First-principles data

We ran SCAN+rVV10 on BiSF (space group Pnma) and found that its computed band gap is 2.09 eV.
We ran HSE06 on ScSn (space group Cmcm) and found that its computed band gap is 0.00 eV.